Computed values

compound  space group  case  method  result
FeNi$_{5}$  P4/mmm  -  PBEsol  density of states N(E) averaged over approximately E$_{F}$ ± 0.2 eV 1.282 states/eV per atom; spin polarization P close to the Fermi level -70.17 %; isotropic shear modulus μ (Hill approximation) 105.9 GPa; isotropic Young's modulus in the Voigt–Reuss–Hill (VRH) scheme 274.2 GPa; elastic stiffness constant C$_{11}$ 400.6 GPa; elastic stiffness constant C$_{12}$ 81.92 GPa
VP$_{2}$  C2/m  +0.8% uniaxial strain along [001]  PBEsol  density of states N(E) averaged over approximately E$_{F}$ ± 0.2 eV 0.186 states/eV per atom; strain energy 0.890 meV/atom; uniaxial stress (tension positive) 2.579 GPa